- ordered SnHf0.5Ti0.5O3 (Amm2), -2.4% uniaxial strain along [001]: PBEsol maximum distance from O to its first-shell neighbors 2.190 Å, mean transverse strain ε_trans 0.532 %
- Ir2RuTiO8 (Cmm2), -1.6% uniaxial strain along [010]: PBE maximum distance from O to its first-shell neighbors 2.029 Å, mean transverse strain ε_trans 0.307 %
- ordered Ga0.5In1.5O3 (Pm), +2% uniaxial strain along [100]: PBEsol maximum distance from O to its first-shell neighbors 2.330 Å, mean transverse strain ε_trans -0.721 %
- Sn2PbBaO6 (Amm2), -0.5% biaxial strain in the (001) plane: PBEsol maximum distance from O to its first-shell neighbors 2.078 Å, out-of-plane strain ε⊥ for the (001) orientation 0.351 %
- WPO5 (Pnma), +1% uniaxial strain along [010]: PBEsol maximum distance from O to its first-shell neighbors 1.861 Å, mean transverse strain ε_trans -0.339 %
- Si2CO6 (C2), at 2.5 GPa: PBEsol maximum distance from O to its first-shell neighbors 1.613 Å, volume change -2.930 %
- MnC2O6 (P21/c), -1.2% biaxial strain in the (001) plane: r2SCAN+D3(BJ) maximum distance from O to its first-shell neighbors 1.299 Å, out-of-plane strain ε⊥ for the (001) orientation 1.013 %
- MnCdGeO4 (Imma), +2.4% biaxial strain in the (001) plane: PBEsol maximum distance from O to its first-shell neighbors 2.266 Å, out-of-plane strain ε⊥ for the (001) orientation -2.601 %
- CrKO2 (C2/m), -2% biaxial strain in the (100) plane: PBEsol maximum distance from O to its first-shell neighbors 2.021 Å, out-of-plane strain ε⊥ for the (100) orientation 1.709 %
- BiBaO2Cl (Cmcm), +2% biaxial strain in the (001) plane: LDA maximum distance from O to its first-shell neighbors 2.179 Å, out-of-plane strain ε⊥ for the (001) orientation -0.832 %
- ordered MoTa0.5Nb0.5O4 (Cmm2), -1.5% biaxial strain in the (001) plane: LDA maximum distance from O to its first-shell neighbors 2.079 Å, out-of-plane strain ε⊥ for the (001) orientation 2.408 %
- ordered Cd0.5Zn0.5O (Cm), +0.5% uniaxial strain along [010]: PBE maximum distance from O to its first-shell neighbors 2.225 Å, mean transverse strain ε_trans -0.182 %
- YLuSi2O7 (C2), +1.6% biaxial strain in the (001) plane: PBE maximum distance from O to its first-shell neighbors 1.652 Å, out-of-plane strain ε⊥ for the (001) orientation -1.750 %
- GeSi3O8 (C2/m), -1% biaxial strain in the (100) plane: PBEsol maximum distance from O to its first-shell neighbors 1.896 Å, out-of-plane strain ε⊥ for the (100) orientation 1.003 %
- Na4TeO5 (P-1), at 12 GPa: PBE maximum distance from O to its first-shell neighbors 2.079 Å, volume change -13.70 %
- SnZrPb2O6 (Amm2), -2% biaxial strain in the (100) plane: r2SCAN maximum distance from O to its first-shell neighbors 2.120 Å, out-of-plane strain ε⊥ for the (100) orientation 1.290 %